DFT results

gaseous VCl3(NHtBu)⁻, triplet, anion of: (tert-butylamido)trichlorovanadium / PBE0-D3(BJ)//ωB97X-D3(BJ) (remark: the singlet is spin-contaminated, so the true gap is probably about twice this) / E(singlet) − E(triplet) 0.52 eV